Cu2ZnGeS2Te2 [P1, #1]; PBEsol; V/N 22.0 A^3/atom
(100)-oriented Ta2NbMo8 surface [C2/m, #12], 7.8 Å slab; PBEsol; surface energy per unit area 3.51 J/m2
Ti2V2Cu [Fmmm]; PBEsol; DOS within ~0.4 eV of EF 1.211 states/eV per atom
(11-20)-oriented CsZnAs surface [P-6m2, #187], 6.3 Å slab; PET-OMat-S (machine-learned potential); surface energy per unit area 0.24 J/m2
MgCN2 [P63/mmc]; WC; theoretical lowest direct bandgap 4.082 eV
(10-10)-oriented Ti5Co7 surface [P-3m1, #164], 8.2 Å slab; PBEsol; ⟨dNN⟩ 2.384 angstrom; separation of the film's two opposite outermost atomic planes 6.981 angstrom; minimum nearest-neighbour distance 2.205 angstrom
TaCoCuAl [F-43m, #216]; HSE06; theoretical energy gap 0.44 eV
In5Al2As7 [P1, #1]; r2SCAN0; theoretical width of the largest electronic gap close to EF 2.016 eV; theoretical energy gap between occupied and unoccupied states 2.016 eV
SrTa4O11 [P6322, #182], C substitutional on O (site 3 of 3), 1 of 22 replaced; HSE06 (remark: doubtful); largest atomic spin magnetic moment 1.122 Bohr magnetons
Pd4CoCu3O8 [R-3m, #166]; CHGNet 0.3.0 (machine-learned potential); elastic stiffness constant C44 15.54 GPa; maximum zone-centre phonon frequency ω_max of the modelled cell 538.6 cm-1; energy of mixing ΔE_mix (reference states: PdCoO2 and PdCuO2, both in space group R-3m) -8.217 meV per atom; Poisson's ratio (Voigt–Reuss–Hill average) 0.417; longitudinal sound speed in the polycrystalline material 4.943 km/s; transverse sound velocity vt of the polycrystalline aggregate 1.865 km/s
Ti4VN4 [I4/m, #87], Mn substitutional on vanadium, 1 of 4 replaced; HSE06 (remark: doubtful: it includes the strain energy of another functional's geometry); ΔE_sub 1.44 eV
Cs2InCrI2Cl4 [I4/mmm, #139]; PBEsol; E_f -1.33 eV/atom
Y5Rh2Ag [Fmmm, #69]; r2SCAN; lattice constant a 10.82 angstrom; length of lattice vector b 10.83 angstrom; lattice parameter c 13.57 angstrom
Hf2PdNi3Al2 [P3m1, #156]; LDA; theoretical energy gap 0.00 eV
Y3ScO6 [R-3, #148]; OFR2; median of the optical transition energies 8.530 eV
(100)-oriented Sn5As4P surface [I4/mmm, #139], 8.0 Å slab; r2SCAN; surface energy per unit area 0.48 J/m2
Pd2AuCuSn4, (10-10) thin film, ≈11 Å thick, Sn → Sb substitution at the outermost Sn sites; PBEsol; DOS within ~0.2 eV of EF 0.523 states/eV per atom
Ru4GeSi3 [P4/mmm, #123], As substitutional on Ge, 1 of 4 replaced; r2SCAN; ΔE_sub 0.75 eV
PtSSe [Cm, #8], ultrathin sheet, 2-layer-thick film; r2SCAN+D3(BJ) (remark: doubtful); ionization potential (IP) 5.41 eV
Sr2ZrTaO6 [P-1, #2], neutral O vacancy (site 3 of 3), supercell size: 30 atoms; r2SCAN; average outward displacement of the defect's nearest neighbors -0.149 angstrom; largest atomic shift in the host crystal 0.265 angstrom
MgPt4Zn3 [I4/mmm, #139], Sn substitutional on Zn (next to 4 Mg and 8 Pt), 1 of 15 replaced; PBEsol (remark: doubtful); DOS within ~0.4 eV of EF 0.236 states/eV per atom
L12 TaRh3, Cd substitutional on Ta, 1 of 8 replaced; r2SCAN; lattice constant a 3.870 angstrom; avg. dopant–NN distance (12 neighbors) 2.783 angstrom; volumetric strain based on volume per atom 0.517 %
Ca2Ag3AuSi2S8 [P2, #3]; HSE06; theoretical energy gap 2.03 eV
BaNiSb [P213], (001) surface, 3.4 Å film; r2SCAN; work function φ 3.02 eV
Cs2CaClI3 [Immm], (010) surface, 9.1 Å film; HSEsol; theoretical lowest direct bandgap 4.409 eV
LuIr3B2 [P6/mmm, #191]; MS-PBEl; DOS within ~0.4 eV of EF 0.307 states/eV per atom
Ge7Si3C4 [Cm, #8]; r2SCAN+D3(BJ); DOS within ~0.4 eV of EF 0.141 states/eV per atom
(010)-oriented Cd5S2SeTe2 surface [Cm, #8], 6.5 Å slab; r2SCAN; surface energy per unit area 0.35 J/m2
TiPt7 [I4/mmm, #139]; SG4 (remark: doubtful: it includes the strain energy of another functional's geometry); E_f -0.47 eV/atom
(110)-oriented Tl2RuCl2Br4 surface [C2/m, #12], 22.6 Å slab; PBEsol; DOS within ~0.2 eV of EF 0.565 states/eV per atom; spin polarization P close to the Fermi level -89.96 %; largest atomic spin magnetic moment 1.196 Bohr magnetons
NbTi2SiC4 [P3m1], (11-20) surface, 6.5 Å film; r2SCAN+SOC; work function φ 3.52 eV
(100)-oriented Pd4Sn surface [Fdd2, #43], 4.8 Å slab; HISS (remark: doubtful: the cells may differ in a second way, such as a distortion that only some of them made, so their differences needn't come from the stated change); DOS within ~0.2 eV of EF 0.420 states/eV per atom